Simulation summary

Calculations on the (11-20) CoCuSnBi surface (space group P3m1, no. 156) (thickness t = 8.1 Å) with BEEF-vdW (remark: doubtful: it includes the strain energy of another functional's geometry) yield a γ_surf of 0.89 J/m^2.
Calculations on the (101) Ca5Ag4Zn surface (space group P4/mmm, no. 123) (thickness t = 10.7 Å) with DFT-HSE06 (remark: doubtful: it includes the strain energy of another functional's geometry) yield a γ_surf of 0.76 J/m^2.
With MACE-MPA-0 (machine-learned potential), we obtain for the (010) V3Mo3Al surface (space group P-1, no. 2) (thickness t = 11.3 Å) a γ_surf of 2.69 J/m^2.
With r²SCAN+SOC, we obtain for the (100) surface of SrAu5Zn (space group I-4m2) (10.7 Å film) (remark: doubtful: it includes the strain energy of another functional's geometry) a γ_surf of 0.97 J/m^2.
With DFT-PBEsol, we obtain for the (100) Tl2HgSnTe4 surface (space group I-42m, no. 121) (thickness t = 8.4 Å) a γ_surf of 0.20 J/m^2.
With DFT-PBEsol, we obtain for the (101) Nb5AlSn2 surface (space group I4/mcm, no. 140) (thickness t = 4.6 Å) a γ_surf of 1.89 J/m^2.
Calculations on the (110) Ti4Ru5Ga surface (space group P4/mmm, no. 123) (thickness t = 6.5 Å) with DFT-PBEsol yield a γ_surf of 2.73 J/m^2.
Calculations on the (110) NbAu2Ag surface (space group P4/mmm, no. 123) (thickness t = 4.1 Å) with DFT-r2SCAN yield a γ_surf of 1.42 J/m^2.
Calculations on the (001) HfZr2 surface (space group Cmcm, no. 63) (thickness t = 7.6 Å) with DFT-PBEsol yield a γ_surf of 1.81 J/m^2.
With PET-MAD-S 1.6 (machine-learned potential), we obtain for the (11-20) Nb2GaC MAX phase surface (thickness t = 4.7 Å) a γ_surf of 2.51 J/m^2.
With SG4, we obtain for the (10-10) surface of CaY2Cu6 (space group P6/mmm) (6.3 Å film) (remark: doubtful: it includes the strain energy of another functional's geometry) a γ_surf of 1.45 J/m^2.
With DFT-PBEsol, we obtain for the (11-20) YAlCO surface (space group P6_3mc, no. 186) (thickness t = 6.9 Å) a γ_surf of 1.72 J/m^2.